First-principles data

Within GGA-PBE, the (001) surface of InTe (Fm-3m) (9.4 Å film) is found to have a WF of 4.5 eV. The neutral W_Se defect (site 2 of 6) in Mo3Se6Te2W (P3m1, trigonal) (36-atom cell, chemical potentials of the pure elements) was studied in LDA (remark: doubtful: it includes the strain energy of another functional's geometry), where its formation energy E_f equals 5.7 eV. The Ga_Sn defect in ordered Sn0.125Ge0.875 (Cm, monoclinic) (on 1 of 4 sublattice sites) was studied in GGA-PBEsol, where its length of lattice vector a equals 15.17 Å, its b lattice parameter equals 4.029 Å, its lattice parameter c equals 7.075 Å, its average of the 4 shortest interatomic distances from the doping site equals 2.448 Å and its ΔV_atom/V_atom equals -1.716 %. Within PBE+D3(BJ), the neutral O_i defect in anti-ThCr2Si2-type BiLa2O2 (25 atoms/cell) is found to have a density of states within about 0.4 eV of the Fermi energy of 0.135 states/eV per atom. Within MACE-MPA-0 (machine-learned potential), a (100)-oriented surface of indium copper oxide InCu3O2 (P2, monoclinic) (13.7 Å thick layer) is found to have a γ_surf of 0.4 J/m2. Within GGA-PBEsol, CdO4SiZn (Imma, orthorhombic) is found to have a formation energy per atom of -1.8 eV per atom. A 2D sheet of monoclinic indium(II) selenide (2L) was studied in PBE+D3(BJ), where its energy of cleavage equals 0.5 J/m2. The neutral V_O defect (site 2 of 2) in barium lead niobium oxide BaPbNb2O6 (P4/mmm, tetragonal) (30 atoms/cell) was studied in GGA-PBE, where its mean radial shift ⟨Δr⟩ of the defect's first neighbours (negative if inward) equals 0.026 Å and its maximum host-atom displacement equals 0.494 Å. CdMgSTe (11-20) (P3m1, trigonal) (8.6 Å thick layer) was studied in PBE+D3, where its IP equals 5.7 eV. A thin film exposing the (001) face of tungsten silicide (about 8 Å thick, with germanium in place of the outermost silicon) was studied in GGA-PBE, where its theoretical VBM–CBM gap equals 0.0 eV. The neutral As_In defect (site 1 of 4) in ordered InP0.125As0.875 (R3, rhombohedral) (32 atoms/cell) was studied in PBE+D3(BJ), where its theoretical electronic gap between occupied and empty levels equals 0.101 eV. Within r2SCAN+rVV10, AsP (R3m) is found to have a V/N of 19 Å^3/atom.